* BaSrZr₂O₆ in P4/mmm: TPSS electron effective mass 0.50 electron masses
* InGa3O6 in R-3: PBE formation energy -1.7 eV per atom